Simulation summary

SrHfO3 (strontium hafnate) (Imma), using the SrPtO3 cell parameters
functional: evGW@r2SCAN
computed E_g: 6.54 eV
lab value: unstrained SrHfO3 (cubic perovskite, Pm-3m): band gap 6.1 eV

Na2RbPS4 (I-42m)
functional: hybrid DFT (HSE06)
remark: doubtful: it includes the strain energy of another functional's geometry
E_form: -1.02 eV/atom

Pb2VO4 (I4/mmm)
functional: optB86b-vdW
cell volume per atom: 13.5 Å³ per atom

Cd2HgSe3 (Cc), biaxially strained by -0.75% in the (001) plane
functional: DFT (r2SCAN)
cell volume per atom: 28.8 Å³ per atom